Simulation summary

* CeSe6Tb3 (R3): r2SCAN mean atomic volume 30 Å3/atom
* AuBFe (Cmcm): r2SCAN shear modulus of elasticity 63 GPa, Young's modulus 170 GPa
* GaLu4Te3 (P2/c): r2SCAN crystal density 8.83 g/cm^3, decomposition energy (negative if stable) -10 meV atom⁻¹, E_coh per atom 4.59 eV per atom, density of states at the Fermi level 0.28 per eV per atom
* Ge2LaO6Tl (C2/c): r2SCAN crystal density 6.05 g/cm^3, decomposition energy (negative if stable) 51 meV atom⁻¹, E_coh per atom 5.26 eV per atom